Computed values

Crystal  System  Theory  Remark  Result
one added water molecule (whole or as two hydroxyls) in amorphous In-Zn oxide (In:Zn = 1:3)  Fermi level at the conduction band minimum, against water vapour  HSE06  a learned potential made the glass; not checked against measurements, and a related check on crystals missed; without dispersion; the sites that gave a value needn't be typical  standard deviation over sites beside voids of the formation energy (charge 0, as a whole molecule) 0.34 eV
reaction MoOF4(g) + 2 Al(CH3)3(g) → Mo(s) + 2 Al(CH3)F2(g) + CO(g) + 3 CH4(g)  -  rev-vdW-DF2  this method missed its lab check, putting depositions too far uphill  electronic reaction energy -4.12 eV; reaction free energy with each gas at 1 bar (200 °C) -5.79 eV; reaction free energy with each gas at 1 bar (300 °C) -6.13 eV; reaction free energy with each gas at 1 bar (400 °C) -6.46 eV
production of CF3⁻ plus SbCl2 by dissociative attachment of a free electron to vapor-phase Sb(CF3)Cl2  -  CCSD(T)//ωB97X-D3(BJ)  not checked against measurements  thermochemical threshold energy at 0 K 0.52 eV
wurtzite GaN with La on 8.33% of the cation sites  stress-free, one quasi-random Ga44La4N48 cell, single domain  r²SCAN  the same calculation in r2SCAN+rVV10 missed its lab check  piezoelectric constant d33 3.7 pm/V; piezoelectric constant d31 -1.9 pm/V; piezoelectric constant d15 -4.3 pm/V; piezoelectric constant d33,f of a clamped film (along c) 2.57 pm/V